First-principles data

Calculations on the recoil ejection of HfBr2 from the surface of initially bare monoclinic HfO2(-111), then modified (O replaced by 2 Br: 0.8 per nm²) (kick along the outward normal to the group HfBr2 as a whole with ligands that it shared with its neighbours, which has 5 Hf-O and 3 Br-Hf bonds to the surface and whose Hf lies 1.98 Å below the highest atom, 1.31 nm² cell at 0 K, one trajectory after a recoil of 18.18 eV, the departing fragment being the kicked atoms with any ligands that hung on them, less any that have broken away) with r²SCAN molecular dynamics yield a rise of the departing fragment at 172.42 fs of 3.52 Å, a rise of the departing fragment at 220.42 fs of 4.01 Å and a rise of the departing fragment at 283.32 fs of 4.52 Å.